Formula, Symmetry, Case, Method, Result
niobium monoxide, Pm3̄m, +0.75% uniaxial strain along [111], rMGGAC, density of states within about 0.2 eV of the Fermi level 0.341 states/eV per atom
Al₄SnGeTe₂, I4̄, +1.2% uniaxial strain along [110], r2SCAN meta-GGA, electron effective mass 0.23 m_e
MgCdCu₃Sn, P6₃mc, on the lattice of MgCdCu3Ga, HSE06 hybrid DFT, calculated band gap 0.00 eV
CoAgCu₃, R3m, "-3% biaxial strain in the (0001) plane, other dimensions held", BEEF-vdW, magnetic moment 0.32 μB/atom
HfTi₂Zn₂Al₂, Cm, Cm order with 50% unlike pairs, r2SCAN meta-GGA, density 6.695 g/cm³; mean distance to the nearest neighbour 2.650 Å; lattice constant a 8.359 Å; lattice constant b 5.808 Å; lattice constant c 9.608 Å; β of the conventional cell 102.6 °
SrPbTeO₆, P312, -, HSE06 hybrid DFT, calculated band gap 3.46 eV
Cu6InSn, P-6m2, -1.5% biaxial strain in the (0001) plane, optPBE-vdW, "density of states within about 0.2 eV of the Fermi level 0.306 states/eV per atom; energy relative to the unstrained cell 3.568 meV/atom; mean in-plane stress, positive in tension -2.364 GPa"
Sr₂InBi₅, Cmmm, -, rVV10, density of states within about 0.2 eV of the Fermi level 0.677 states/eV per atom; shear modulus (Hill average) 9.39 GPa; Young's modulus (Hill average) 26.08 GPa; energy relative to the I4/mmm structure 8.33 meV/atom; Poisson's ratio (Hill average) 0.389; longitudinal speed of sound in a polycrystal 2.473 km/s